Computed values

Q: What does HSE06 give for a neutral Sn vacancy (next to 3 Ge and 1 Sn) in Sn2Ge5 (space group P-1) (28-atom cell, Sn-rich) (remark: doubtful: it includes the strain energy of another functional's geometry)?
A: The formation energy E_f is 2.5 eV.

Task: estimate the HSE06 result for O_F in barium hexafluoroplumbate(IV) (space group R-3m) (8.33% O doping).
Answer: calculated largest Eg near the Fermi energy 3.974 eV, calculated energy of the lowest unoccupied state relative to the highest occupied state 3.974 eV, total spin magnetic moment of the cell 1 Bohr magnetons and highest spin magnetic moment among all atomic sites 0.917 Bohr magnetons

Q: What does r2SCAN give for Ti2Ni2GeSi (space group Pmc21)?
A: The V/N is 13 Å³/atom.

Q: What does PBEsol+DMFT give for ordered Hf0.75Zr0.25Fe (space group P4/mmm)?
A: The largest screened d-shell local moment in the paramagnetic phase is 0.229 Bohr magnetons, the maximum instantaneous local moment of a d shell is 1.672 Bohr magnetons and the quasiparticle mass enhancement 1/Z is 1.414.

Q: What does SevenNet-0+D3(BJ) (machine-learned potential) give for a 2D form of bismuth tribromide (space group P21/c) (2-layer)?
A: The cleavage energy Ecl is 0.2 J/m^2.

Task: estimate the HISS result for the (0 1 0) face of Cs2 H1 Pb1 Sb1 (space group P21/m) (13.9 Å thick layer).
Answer: calculated direct gap Eg,dir 0.222 eV

Task: estimate the r2SCAN result for Ga5 Ge1 Hf6 Ta4 (space group Amm2) (far configuration).
Answer: N(E) within ~0.4 eV of EF 0.399 states/eV per atom and pairwise interaction energy ΔE_int (positive = repulsive) 0.005 eV

Q: What does SG4 give for Si_Ga in Ga4 Pd3 Y1 (space group P4/mmm) (substituted fraction x = 1/16) (remark: doubtful: it includes the strain energy of another functional's geometry)?
A: The substitution energy E_sub is -0.1 eV.